Relaxed structures from a DFT study of the reaction O-Ti(NMe2)3* + H2O → O-Ti(NMe2)2(OH)* + HNMe2 (co-reactant's ligand exchange; following O-H* + Ti(NMe2)4 → O-Ti(NMe2)3* + HNMe2; the grafted Ti is bonded to one O and one OH of the surface) on hydroxylated hexagonal La2O3(0001), with 10.0 OH per nm²

They can include metastable forms and reference structures, such as a clean host or a free molecule. Learned potentials proposed many of the starting structures, and made any amorphous part.

A slab (C6H31La36N3O61Ti), relaxed in r2SCAN+rVV10 with the first 45 atoms held:
138
Lattice="11.7859 0 0 -5.893 10.2069 0 0 0 30" pbc="T T F"
O 1.963 1.134 6
O 5.892 1.134 6
O 9.82 1.134 6
O -0.001 4.536 6
O 3.927 4.536 6
O 7.856 4.536 6
O -1.966 7.938 6
O 1.963 7.938 6
O 5.892 7.938 6
La -0.001 2.267 6.603
La 3.928 2.267 6.603
La 7.856 2.267 6.603
La -1.965 5.67 6.603
La 1.963 5.67 6.603
La 5.892 5.67 6.603
La -3.93 9.072 6.603
La -0.001 9.072 6.603
La 3.928 9.072 6.603
O 3.926 0 8.106
O 7.855 0 8.106
O 11.784 0 8.106
O 1.962 3.402 8.106
O 5.891 3.402 8.106
O 9.82 3.402 8.106
O -0.002 6.805 8.106
O 3.926 6.805 8.106
O 7.855 6.805 8.106
La 1.96 1.131 9.585
La 5.888 1.131 9.585
La 9.817 1.131 9.585
La -0.005 4.533 9.585
La 3.924 4.533 9.585
La 7.853 4.533 9.585
La -1.969 7.936 9.585
La 1.96 7.936 9.585
La 5.888 7.936 9.585
O -0.004 2.265 10.241
O 3.924 2.265 10.241
O 7.853 2.265 10.241
O -1.968 5.668 10.241
O 1.96 5.668 10.241
O 5.889 5.668 10.241
O -3.933 9.07 10.241
O -0.004 9.07 10.241
O 3.924 9.07 10.241
O 5.876 1.046 12.014
O 1.898 1.13 12.025
O 5.883 7.939 11.992
O 9.895 1.206 12.063
O 3.95 4.573 12.118
O 7.777 4.59 12.053
O -1.905 7.861 12.147
O 1.952 7.92 12.107
O 0.004 4.55 12.278
La 0.007 9.07 12.643
La 3.888 2.208 12.672
La 7.842 2.249 12.69
La 5.878 5.765 12.721
La 3.979 9.14 12.746
La 0.031 2.228 12.818
La -2.06 5.605 12.771
La 2.032 5.668 12.766
La -3.947 9.064 12.764
O 5.798 2.788 14.161
O -5.671 9.905 14.245
O 3.656 0.122 14.441
O 8.126 0.353 14.388
O 2.453 3.096 14.354
O 9.035 3.351 14.418
O -4.011 7.137 14.423
O 3.976 7.395 14.363
H 5.873 3.674 14.615
O 0.118 8.69 14.983
O 5.79 5.171 15.124
O 1.784 5.761 15.142
O -1.621 5.86 15.12
O -0.175 2.35 15.349
La 5.881 0.828 15.66
La 1.873 1.248 15.743
La 5.854 7.851 15.733
La 9.514 1.515 15.905
La 3.687 4.484 15.89
La 8.016 4.877 15.893
La -1.889 8.017 15.902
La 2.116 7.974 15.973
La 0.02 4.62 16.185
O 7.31 2.63 16.689
O 4.126 2.172 16.764
O 4.299 9.47 16.785
O -3.986 9.241 16.909
O 0.183 6.877 17.241
O 3.794 6.51 17.307
O 1.767 3.446 17.375
O 1.554 10.081 17.401
O -1.964 3.789 17.455
H 7.254 2.5 17.642
O 6.75 6.379 17.619
O -1.057 9.659 17.647
H 4.476 2.035 17.671
H 4.061 9.35 17.711
H -4.073 8.906 17.808
H -1.88 10.1 17.881
H 5.928 6.124 18.05
O -2.68 6.691 17.97
H -3.694 6.532 18.114
H 0.172 7.344 18.1
H 2.165 3.218 18.219
H 3.583 6.554 18.245
H 9.632 3.493 18.35
H -2.167 5.95 18.311
H 9.457 0.975 18.675
Ti 0.598 10.097 18.91
H 5.277 3.619 19.309
N 5.318 1.497 19.404
H 3.253 2.039 19.533
H 6.878 2.899 19.581
H 3.595 0.312 19.734
C 9.255 1.059 19.745
C 5.815 2.791 19.813
H 2.547 8.062 19.822
N 0.47 8.323 19.764
C 3.986 1.313 19.94
H -1.62 8.269 19.931
N 7.953 0.552 20.048
H 9.377 2.122 20.038
H 1.606 6.556 19.979
C 1.64 7.626 20.248
H 10.058 0.514 20.274
H -0.828 6.728 20.251
C -0.735 7.819 20.384
H 5.702 2.964 20.895
H 3.962 1.445 21.034
H 1.736 7.681 21.345
C 7.688 0.646 21.466
H -0.756 8.008 21.47
H 6.692 0.259 21.699
H 7.737 1.685 21.829
H 8.418 0.068 22.054

A slab (C6H31La36N3O61Ti), relaxed in r2SCAN+rVV10 with the first 45 atoms held:
138
Lattice="11.7859 0 0 -5.893 10.2069 0 0 0 30" pbc="T T F"
O 1.963 1.134 6
O 5.892 1.134 6
O 9.82 1.134 6
O -0.001 4.536 6
O 3.927 4.536 6
O 7.856 4.536 6
O -1.966 7.938 6
O 1.963 7.938 6
O 5.892 7.938 6
La -0.001 2.267 6.603
La 3.928 2.267 6.603
La 7.856 2.267 6.603
La -1.965 5.67 6.603
La 1.963 5.67 6.603
La 5.892 5.67 6.603
La -3.93 9.072 6.603
La -0.001 9.072 6.603
La 3.928 9.072 6.603
O 3.926 0 8.106
O 7.855 0 8.106
O 11.784 0 8.106
O 1.962 3.402 8.106
O 5.891 3.402 8.106
O 9.82 3.402 8.106
O -0.002 6.805 8.106
O 3.926 6.805 8.106
O 7.855 6.805 8.106
La 1.96 1.131 9.585
La 5.888 1.131 9.585
La 9.817 1.131 9.585
La -0.005 4.533 9.585
La 3.924 4.533 9.585
La 7.853 4.533 9.585
La -1.969 7.936 9.585
La 1.96 7.936 9.585
La 5.888 7.936 9.585
O -0.004 2.265 10.241
O 3.924 2.265 10.241
O 7.853 2.265 10.241
O -1.968 5.668 10.241
O 1.96 5.668 10.241
O 5.889 5.668 10.241
O -3.933 9.07 10.241
O -0.004 9.07 10.241
O 3.924 9.07 10.241
O 5.877 1.042 12.022
O 1.892 1.162 12.049
O 9.887 1.18 12.042
O 5.889 7.932 11.962
O 3.971 4.575 12.093
O 7.78 4.578 12.076
O -1.922 7.883 12.132
O 1.939 7.897 12.119
O 0.011 4.565 12.26
La 3.905 2.227 12.676
La 7.854 2.228 12.674
La -2.056 5.622 12.742
La 5.88 5.779 12.737
La 0.007 9.06 12.651
La 3.982 9.107 12.749
La -0.007 2.249 12.799
La 2.057 5.649 12.784
La -3.976 9.082 12.751
O 5.866 2.808 14.173
O 5.968 9.868 14.228
O 9.198 3.262 14.318
O -4.038 7.168 14.322
O 4.042 7.286 14.306
O 3.649 0.154 14.431
O 8.123 0.254 14.41
O 2.542 3.197 14.359
H 5.871 3.671 14.664
O 0.044 8.665 14.993
O -1.667 5.837 15.11
O 5.85 5.193 15.244
O 1.757 5.818 15.181
O -0.07 2.374 15.317
La 5.871 0.791 15.665
La 1.958 1.335 15.745
La 5.864 7.831 15.736
La 9.667 1.412 15.817
La 8.064 4.712 15.811
La 3.702 4.579 15.945
La -2.014 7.983 15.87
La 2.076 7.997 15.98
La 0.006 4.641 16.196
O 7.432 2.452 16.642
O 4.179 2.235 16.755
O 4.229 9.422 16.781
O -4.083 9.424 16.918
O 3.91 6.6 17.243
O 0.018 6.893 17.245
O -3.85 6.682 17.302
O 1.792 3.504 17.386
O -1.932 3.624 17.373
O 1.345 9.922 17.522
H 7.5 2.264 17.584
O -1.272 9.66 17.615
H 4.469 2.042 17.675
H -4.086 8.821 17.669
H 4.112 9.219 17.725
H -2.112 10.091 17.806
H 3.872 6.957 18.14
H -0.033 7.316 18.121
H -3.751 6.536 18.248
H 2.146 3.301 18.255
H 9.678 3.536 18.313
H 9.03 1.068 18.796
Ti 0.305 9.931 18.957
H 6.776 2.853 19.312
N 5.21 1.446 19.398
H 5.167 3.556 19.466
H -2.252 8.466 19.538
O 3.714 8.471 19.462
H 3.226 2.155 19.682
H -1.712 6.788 19.68
H 2.954 9.08 19.747
H 3.408 0.396 19.755
C 5.802 2.706 19.78
C 8.817 1.102 19.867
N -0.183 8.238 19.866
C 3.9 1.339 20.007
H 8.551 2.135 20.143
H 0.568 6.273 20.094
C -1.555 7.813 20.063
N 7.773 0.149 20.188
H 4.361 8.52 20.17
H 9.758 0.878 20.397
H 1.749 7.557 20.365
C 0.706 7.287 20.507
H 5.942 2.808 20.869
H 3.941 1.398 21.107
H -1.828 7.802 21.129
C 7.539 0.144 21.622
H 0.51 7.219 21.589
H 0.838 9.663 21.873
H 7.267 1.141 22
H 2.545 10.038 22.179

A slab (C6H31La36N3O61Ti), relaxed in r2SCAN+rVV10 with the first 45 atoms held:
138
Lattice="11.7859 0 0 -5.893 10.2069 0 0 0 30" pbc="T T F"
O 1.963 1.134 6
O 5.892 1.134 6
O 9.82 1.134 6
O -0.001 4.536 6
O 3.927 4.536 6
O 7.856 4.536 6
O -1.966 7.938 6
O 1.963 7.938 6
O 5.892 7.938 6
La -0.001 2.267 6.603
La 3.928 2.267 6.603
La 7.856 2.267 6.603
La -1.965 5.67 6.603
La 1.963 5.67 6.603
La 5.892 5.67 6.603
La -3.93 9.072 6.603
La -0.001 9.072 6.603
La 3.928 9.072 6.603
O 3.926 0 8.106
O 7.855 0 8.106
O 11.784 0 8.106
O 1.962 3.402 8.106
O 5.891 3.402 8.106
O 9.82 3.402 8.106
O -0.002 6.805 8.106
O 3.926 6.805 8.106
O 7.855 6.805 8.106
La 1.96 1.131 9.585
La 5.888 1.131 9.585
La 9.817 1.131 9.585
La -0.005 4.533 9.585
La 3.924 4.533 9.585
La 7.853 4.533 9.585
La -1.969 7.936 9.585
La 1.96 7.936 9.585
La 5.888 7.936 9.585
O -0.004 2.265 10.241
O 3.924 2.265 10.241
O 7.853 2.265 10.241
O -1.968 5.668 10.241
O 1.96 5.668 10.241
O 5.889 5.668 10.241
O -3.933 9.07 10.241
O -0.004 9.07 10.241
O 3.924 9.07 10.241
O 5.874 1.032 12.021
O 1.887 1.16 12.041
O 9.885 1.18 12.046
O 5.893 7.941 11.956
O 3.962 4.572 12.094
O 7.788 4.576 12.072
O -1.915 7.884 12.138
O 1.94 7.899 12.108
O 0.013 4.573 12.273
La 3.9 2.223 12.66
La 7.849 2.227 12.673
La -2.058 5.621 12.746
La 5.873 5.782 12.722
La -3.976 9.085 12.738
La 0.017 9.054 12.662
La -0.007 2.254 12.795
La 2.062 5.666 12.803
La 3.976 9.098 12.756
O 5.838 2.797 14.161
O 4.079 7.208 14.239
O 5.948 9.871 14.228
O 2.503 3.192 14.325
O 9.192 3.258 14.329
O -4.003 7.197 14.327
O 3.641 0.131 14.424
O 8.108 0.276 14.407
H 5.905 3.672 14.63
O 0.06 8.631 15.026
O -1.652 5.83 15.125
O 5.908 5.174 15.188
O 1.767 5.832 15.239
O -0.075 2.368 15.327
La 5.857 0.787 15.651
La 1.951 1.332 15.73
La 5.865 7.81 15.706
La 9.657 1.412 15.805
La 8.079 4.705 15.838
La -2.04 7.984 15.833
La 3.74 4.558 15.871
La 2.027 7.969 16.147
La 0.017 4.622 16.207
O 7.425 2.451 16.642
O 4.177 2.253 16.728
O 4.176 9.385 16.798
O -4.137 9.45 16.934
O 4.134 6.521 17.178
O -3.871 6.708 17.278
O 1.826 3.531 17.374
O -1.915 3.597 17.388
O 0.03 6.86 17.353
O 1.187 9.967 17.538
H 7.441 2.236 17.581
O -1.392 9.701 17.58
H 4.448 2.054 17.651
H -4.143 8.805 17.651
H 4.095 9.188 17.738
H -2.288 10.023 17.744
H 3.986 6.846 18.072
H 2.227 3.256 18.202
H 7.973 6.581 18.229
H -0.14 7.278 18.215
H 9.678 3.492 18.323
H 8.999 0.564 18.755
O 2.608 7.84 18.983
Ti 0.117 9.954 18.963
H 2.03 7.107 19.222
H -2.521 8.478 19.243
N 5.148 1.501 19.417
H 5.434 3.599 19.384
H 6.916 2.634 19.519
H 2.245 8.624 19.489
H -2.002 6.827 19.615
H 3.231 0.648 19.653
H 3.253 2.42 19.683
C 8.855 0.619 19.836
C 5.869 2.684 19.827
C -1.924 7.883 19.932
C 3.815 1.514 19.977
N -0.543 8.33 19.962
H 8.903 1.679 20.142
N 7.59 0.012 20.187
H 9.709 0.122 20.326
H 0.23 6.435 20.537
H 5.86 2.826 20.919
C 0.168 7.48 20.897
H -2.387 7.95 20.929
H 3.823 1.509 21.08
H 1.177 7.838 21.089
C 7.365 0.142 21.616
H 7.428 1.193 21.935
H -0.349 7.434 21.869
H 0.482 9.976 21.885
H 2.219 9.794 22.205

A slab (C6H31La36N3O61Ti), relaxed in r2SCAN+rVV10 with the first 45 atoms held:
138
Lattice="11.7859 0 0 -5.893 10.2069 0 0 0 30" pbc="T T F"
O 1.963 1.134 6
O 5.892 1.134 6
O 9.82 1.134 6
O -0.001 4.536 6
O 3.927 4.536 6
O 7.856 4.536 6
O -1.966 7.938 6
O 1.963 7.938 6
O 5.892 7.938 6
La -0.001 2.267 6.603
La 3.928 2.267 6.603
La 7.856 2.267 6.603
La -1.965 5.67 6.603
La 1.963 5.67 6.603
La 5.892 5.67 6.603
La -3.93 9.072 6.603
La -0.001 9.072 6.603
La 3.928 9.072 6.603
O 3.926 0 8.106
O 7.855 0 8.106
O 11.784 0 8.106
O 1.962 3.402 8.106
O 5.891 3.402 8.106
O 9.82 3.402 8.106
O -0.002 6.805 8.106
O 3.926 6.805 8.106
O 7.855 6.805 8.106
La 1.96 1.131 9.585
La 5.888 1.131 9.585
La 9.817 1.131 9.585
La -0.005 4.533 9.585
La 3.924 4.533 9.585
La 7.853 4.533 9.585
La -1.969 7.936 9.585
La 1.96 7.936 9.585
La 5.888 7.936 9.585
O -0.004 2.265 10.241
O 3.924 2.265 10.241
O 7.853 2.265 10.241
O -1.968 5.668 10.241
O 1.96 5.668 10.241
O 5.889 5.668 10.241
O -3.933 9.07 10.241
O -0.004 9.07 10.241
O 3.924 9.07 10.241
O 5.878 1.045 12.02
O 1.891 1.162 12.042
O 9.892 1.176 12.047
O 5.882 7.936 11.967
O 3.965 4.574 12.104
O 7.776 4.579 12.076
O -1.912 7.879 12.12
O 1.947 7.907 12.126
O 0.009 4.555 12.252
La 3.902 2.217 12.672
La 7.861 2.226 12.687
La -2.054 5.62 12.738
La 5.882 5.779 12.726
La -3.962 9.079 12.744
La 0.003 9.065 12.651
La -0.006 2.244 12.82
La 2.04 5.65 12.764
La 3.988 9.116 12.754
O 5.853 2.804 14.181
O 6.051 9.874 14.23
O 2.494 3.167 14.34
O 9.204 3.283 14.307
O -4.032 7.149 14.311
O 4.037 7.317 14.336
O 3.655 0.137 14.431
O 8.113 0.29 14.442
H 5.868 3.671 14.662
O 0.047 8.667 14.99
O -1.644 5.877 15.096
O 5.824 5.206 15.219
O 1.754 5.806 15.158
O -0.102 2.359 15.373
La 5.895 0.793 15.686
La 1.924 1.298 15.727
La 5.889 7.826 15.726
La 8.06 4.753 15.772
La 9.622 1.468 15.918
La 3.681 4.562 15.885
La -1.988 8 15.887
La 2.088 7.996 15.952
La -0.004 4.651 16.203
O 4.178 2.248 16.736
O 7.405 2.501 16.67
O 4.245 9.406 16.703
O -4.055 9.442 16.965
O 3.894 6.578 17.263
O 7.858 6.719 17.273
O 0.041 6.901 17.254
O 1.801 3.513 17.392
O -1.989 3.845 17.355
O 1.366 9.828 17.502
H 7.494 2.363 17.619
O -1.227 9.743 17.624
H 4.376 2.112 17.671
H -4.092 8.777 17.663
H 4.085 9.448 17.652
H -2.095 10.1 17.849
H 9.516 3.418 18.169
H 7.994 6.508 18.201
H 3.943 6.608 18.222
H -0.033 7.264 18.156
H 2.132 3.33 18.274
O 9.391 1.397 18.723
H 3.082 8.435 18.996
Ti 0.362 9.838 18.976
H -2.407 8.439 19.14
H 8.752 0.773 19.249
H 5.862 3.413 19.153
H 10.153 1.531 19.294
H -1.927 6.765 19.469
N 5.6 1.36 19.639
H 7.344 2.526 19.582
H 3.629 2.169 19.681
C 6.279 2.62 19.803
C -1.826 7.811 19.814
N -0.437 8.22 19.868
C 3.138 8.901 19.983
H 3.759 0.446 20.093
H 4.135 9.365 20.088
C 4.263 1.411 20.184
N 2.061 9.86 20.15
H 0.183 6.284 20.464
H 3.109 8.093 20.73
H 6.199 2.988 20.839
C 0.238 7.336 20.796
H -2.295 7.859 20.811
H 1.285 7.595 20.904
H 4.268 1.678 21.253
C 7.92 0.105 21.53
H 7.121 0.833 21.671
H 8.873 0.574 21.828
H -0.223 7.372 21.797
H 1.855 9.482 22.232

A slab (C6H29La36N3O60Ti), relaxed in r2SCAN+rVV10 with the first 45 atoms held:
135
Lattice="11.7859 0 0 -5.893 10.2069 0 0 0 30" pbc="T T F"
O 1.963 1.134 6
O 5.892 1.134 6
O 9.82 1.134 6
O -0.001 4.536 6
O 3.927 4.536 6
O 7.856 4.536 6
O -1.966 7.938 6
O 1.963 7.938 6
O 5.892 7.938 6
La -0.001 2.267 6.603
La 3.928 2.267 6.603
La 7.856 2.267 6.603
La -1.965 5.67 6.603
La 1.963 5.67 6.603
La 5.892 5.67 6.603
La -3.93 9.072 6.603
La -0.001 9.072 6.603
La 3.928 9.072 6.603
O 3.926 0 8.106
O 7.855 0 8.106
O 11.784 0 8.106
O 1.962 3.402 8.106
O 5.891 3.402 8.106
O 9.82 3.402 8.106
O -0.002 6.805 8.106
O 3.926 6.805 8.106
O 7.855 6.805 8.106
La 1.96 1.131 9.585
La 5.888 1.131 9.585
La 9.817 1.131 9.585
La -0.005 4.533 9.585
La 3.924 4.533 9.585
La 7.853 4.533 9.585
La -1.969 7.936 9.585
La 1.96 7.936 9.585
La 5.888 7.936 9.585
O -0.004 2.265 10.241
O 3.924 2.265 10.241
O 7.853 2.265 10.241
O -1.968 5.668 10.241
O 1.96 5.668 10.241
O 5.889 5.668 10.241
O -3.933 9.07 10.241
O -0.004 9.07 10.241
O 3.924 9.07 10.241
O 5.877 1.045 12.023
O 1.889 1.159 12.045
O 9.891 1.18 12.046
O 5.886 7.928 11.969
O 3.968 4.579 12.099
O 7.782 4.581 12.075
O -1.919 7.881 12.126
O 1.944 7.899 12.124
O 0.006 4.562 12.256
La 0.006 9.062 12.648
La 3.901 2.223 12.672
La 7.855 2.228 12.675
La -2.057 5.625 12.747
La 5.884 5.774 12.733
La -0.004 2.25 12.804
La 2.045 5.646 12.776
La -3.968 9.079 12.751
La 3.984 9.111 12.755
O 5.854 2.828 14.162
O 6.003 9.857 14.24
O 2.518 3.187 14.343
O 9.18 3.266 14.33
O -4.029 7.157 14.324
O 4.031 7.316 14.348
O 3.648 0.154 14.424
O 8.123 0.273 14.399
H 5.875 3.683 14.664
O 0.047 8.666 14.984
O -1.657 5.842 15.115
O 5.842 5.213 15.25
O 1.755 5.805 15.171
O -0.092 2.367 15.329
La 5.871 0.799 15.66
La 1.942 1.323 15.736
La 5.889 7.834 15.736
La 9.63 1.44 15.842
La 8.062 4.735 15.816
La 3.694 4.561 15.915
La -1.995 7.987 15.893
La 2.075 7.997 15.961
La 0.006 4.643 16.211
O 7.396 2.495 16.65
O 4.166 2.235 16.741
O 4.259 9.426 16.782
O -4.072 9.421 16.916
O 0.037 6.898 17.241
O 3.876 6.608 17.282
O -3.842 6.684 17.318
O 1.801 3.517 17.382
O -1.942 3.631 17.377
O 1.4 9.95 17.451
H 7.417 2.323 17.598
O -1.227 9.665 17.613
H 4.503 2.068 17.651
H -4.071 8.852 17.693
H 4.055 9.254 17.707
H -2.05 10.124 17.81
H 0.032 7.345 18.11
H 2.171 3.26 18.23
H 3.869 6.626 18.243
H 9.655 3.533 18.314
H -3.734 6.547 18.264
H 9.236 0.737 18.72
Ti 0.401 9.987 18.933
N 5.266 1.5 19.353
H 5.426 3.615 19.363
H 6.96 2.737 19.529
H 3.413 0.514 19.629
H 3.299 2.281 19.603
H -2.089 8.351 19.557
H -1.452 6.708 19.736
C 9.084 0.759 19.801
C 5.903 2.717 19.803
N -0.008 8.259 19.816
C 3.935 1.43 19.918
N 7.777 0.264 20.122
H 9.237 1.799 20.149
H 0.969 6.4 20.09
C -1.339 7.753 20.078
H 9.89 0.166 20.27
H 1.983 7.844 20.315
C 0.984 7.434 20.475
H 5.853 2.843 20.897
H 3.947 1.459 21.021
H -1.577 7.765 21.153
C 7.535 0.338 21.545
H 0.813 7.375 21.562
H 0.634 10.197 21.782
H 7.641 1.365 21.928
H 2.352 9.92 22.11

A slab (C4H24La36N2O61Ti), relaxed in r2SCAN+rVV10 with the first 45 atoms held:
128
Lattice="11.7859 0 0 -5.893 10.2069 0 0 0 30" pbc="T T F"
O 1.963 1.134 6
O 5.892 1.134 6
O 9.82 1.134 6
O -0.001 4.536 6
O 3.927 4.536 6
O 7.856 4.536 6
O -1.966 7.938 6
O 1.963 7.938 6
O 5.892 7.938 6
La -0.001 2.267 6.603
La 3.928 2.267 6.603
La 7.856 2.267 6.603
La -1.965 5.67 6.603
La 1.963 5.67 6.603
La 5.892 5.67 6.603
La -3.93 9.072 6.603
La -0.001 9.072 6.603
La 3.928 9.072 6.603
O 3.926 0 8.106
O 7.855 0 8.106
O 11.784 0 8.106
O 1.962 3.402 8.106
O 5.891 3.402 8.106
O 9.82 3.402 8.106
O -0.002 6.805 8.106
O 3.926 6.805 8.106
O 7.855 6.805 8.106
La 1.96 1.131 9.585
La 5.888 1.131 9.585
La 9.817 1.131 9.585
La -0.005 4.533 9.585
La 3.924 4.533 9.585
La 7.853 4.533 9.585
La -1.969 7.936 9.585
La 1.96 7.936 9.585
La 5.888 7.936 9.585
O -0.004 2.265 10.241
O 3.924 2.265 10.241
O 7.853 2.265 10.241
O -1.968 5.668 10.241
O 1.96 5.668 10.241
O 5.889 5.668 10.241
O -3.933 9.07 10.241
O -0.004 9.07 10.241
O 3.924 9.07 10.241
O 5.88 1.045 12.023
O 1.887 1.158 12.045
O 9.892 1.178 12.046
O 5.887 7.929 11.967
O 3.971 4.578 12.098
O 7.783 4.581 12.078
O -1.919 7.882 12.123
O 1.942 7.901 12.133
O 0 4.559 12.252
La 3.901 2.222 12.671
La 7.858 2.227 12.678
La 5.885 5.775 12.734
La 0.001 9.064 12.65
La -0.004 2.248 12.81
La -2.058 5.631 12.75
La 2.04 5.64 12.763
La -3.967 9.079 12.753
La 3.991 9.112 12.754
O 5.853 2.827 14.161
O 6.009 9.855 14.237
O 2.505 3.193 14.329
O 9.177 3.262 14.34
O -4.031 7.158 14.324
O 4.035 7.312 14.346
O 3.658 0.173 14.423
O 8.122 0.276 14.411
H 5.876 3.681 14.665
O 0.039 8.686 14.993
O -1.659 5.852 15.116
O 5.84 5.211 15.249
O 1.744 5.806 15.151
O -0.096 2.363 15.339
La 5.877 0.809 15.662
La 1.945 1.329 15.734
La 5.899 7.837 15.745
La 8.062 4.735 15.814
La 9.623 1.445 15.872
La 3.687 4.575 15.891
La -1.991 7.993 15.923
La 2.089 7.993 15.916
La 0.001 4.644 16.208
O 4.159 2.244 16.723
O 7.396 2.498 16.682
O 4.298 9.444 16.8
O -4.066 9.408 16.886
O 0.02 6.901 17.231
O 3.863 6.613 17.266
O -3.842 6.666 17.321
O 1.812 3.533 17.385
O -1.927 3.646 17.376
O 1.501 9.886 17.448
H 4.467 2.157 17.648
H 7.242 2.354 17.625
O -1.172 9.698 17.633
H -4.065 8.938 17.726
H 3.997 9.282 17.701
H 3.989 0.041 17.932
H 0.032 7.339 18.105
H 2.179 3.286 18.237
H 3.832 6.649 18.226
H 9.599 3.538 18.294
H -3.745 6.56 18.271
H 9.19 0.975 18.823
Ti 0.494 9.949 18.898
O 5.474 1.473 19.073
H -2.018 8.462 19.713
H 5.843 2.024 19.769
H -1.472 6.777 19.807
N 0.064 8.236 19.796
C 8.911 1.102 19.872
H 8.721 2.182 20.043
H 0.985 6.34 20.002
H 2.068 7.745 20.14
N 7.772 0.284 20.185
C -1.267 7.804 20.158
C 1.07 7.374 20.378
H 9.787 0.847 20.49
H -1.418 7.805 21.25
H 0.986 7.326 21.476
C 7.442 0.376 21.587
H 0.707 9.93 21.825
H 7.167 1.404 21.889
H 8.291 0.084 22.225

A slab (C4H24La36N2O61Ti), relaxed in r2SCAN+rVV10 with the first 45 atoms held:
128
Lattice="11.7859 0 0 -5.893 10.2069 0 0 0 30" pbc="T T F"
O 1.963 1.134 6
O 5.892 1.134 6
O 9.82 1.134 6
O -0.001 4.536 6
O 3.927 4.536 6
O 7.856 4.536 6
O -1.966 7.938 6
O 1.963 7.938 6
O 5.892 7.938 6
La -0.001 2.267 6.603
La 3.928 2.267 6.603
La 7.856 2.267 6.603
La -1.965 5.67 6.603
La 1.963 5.67 6.603
La 5.892 5.67 6.603
La -3.93 9.072 6.603
La -0.001 9.072 6.603
La 3.928 9.072 6.603
O 3.926 0 8.106
O 7.855 0 8.106
O 11.784 0 8.106
O 1.962 3.402 8.106
O 5.891 3.402 8.106
O 9.82 3.402 8.106
O -0.002 6.805 8.106
O 3.926 6.805 8.106
O 7.855 6.805 8.106
La 1.96 1.131 9.585
La 5.888 1.131 9.585
La 9.817 1.131 9.585
La -0.005 4.533 9.585
La 3.924 4.533 9.585
La 7.853 4.533 9.585
La -1.969 7.936 9.585
La 1.96 7.936 9.585
La 5.888 7.936 9.585
O -0.004 2.265 10.241
O 3.924 2.265 10.241
O 7.853 2.265 10.241
O -1.968 5.668 10.241
O 1.96 5.668 10.241
O 5.889 5.668 10.241
O -3.933 9.07 10.241
O -0.004 9.07 10.241
O 3.924 9.07 10.241
O 5.88 1.044 12.031
O 1.886 1.164 12.042
O 9.894 1.175 12.042
O 5.886 7.926 11.967
O 3.966 4.583 12.095
O 7.789 4.583 12.073
O -1.92 7.88 12.119
O 1.942 7.897 12.123
O 0 4.563 12.258
La 0.003 9.056 12.644
La 3.898 2.228 12.664
La 7.865 2.23 12.669
La 5.888 5.771 12.729
La -3.968 9.081 12.749
La -0.007 2.251 12.812
La -2.06 5.632 12.765
La 2.039 5.643 12.776
La 3.986 9.107 12.754
O 5.865 2.859 14.142
O 5.997 9.854 14.23
O 2.502 3.204 14.321
O 9.193 3.255 14.327
O -4.022 7.162 14.31
O 4.02 7.293 14.344
O 3.654 0.175 14.405
O 8.122 0.258 14.393
H 5.871 3.712 14.651
O 0.03 8.648 14.983
O -1.667 5.834 15.148
O 5.844 5.217 15.25
O 1.72 5.81 15.182
O -0.086 2.367 15.352
La 5.884 0.815 15.595
La 1.96 1.333 15.732
La 5.903 7.822 15.727
La 8.052 4.685 15.834
La 9.63 1.425 15.862
La 3.684 4.583 15.887
La -2 7.982 15.926
La 2.07 8 15.944
La -0.006 4.629 16.237
O 4.189 2.258 16.684
O 7.422 2.447 16.684
O 4.285 9.423 16.785
O -4.068 9.403 16.876
O 3.876 6.614 17.278
O 7.924 6.653 17.305
O -0.001 6.909 17.307
O 1.836 3.525 17.392
O -1.929 3.615 17.386
O 1.421 9.907 17.406
H 4.329 2.111 17.64
H 7.499 2.194 17.635
O -1.148 9.72 17.591
H -4.085 8.958 17.728
H 4.067 9.238 17.703
H -1.913 10.171 17.969
H 2.184 3.264 18.249
H 3.897 6.581 18.238
H -0.023 7.359 18.161
H 9.519 3.492 18.277
H 7.983 6.535 18.258
Ti 6.319 0.059 18.838
H 2.397 7.977 19.231
O 4.849 1.296 19.293
H 9.087 0.088 19.353
N 7.568 1.528 19.483
H 9.688 1.744 19.529
H 6.407 3.258 19.727
C 8.885 1.047 19.837
H 5.032 1.888 20.027
H 8.131 3.5 19.99
H 1.371 6.787 20.045
N 0.637 8.772 20.03
C 7.302 2.783 20.138
C 1.728 7.829 20.083
H 9.005 0.896 20.923
H 2.321 7.94 21.004
H -0.74 7.607 21.134
C -0.281 8.608 21.139
H -1.085 9.345 21.079
H 7.179 2.695 21.233
H 0.222 8.732 22.109
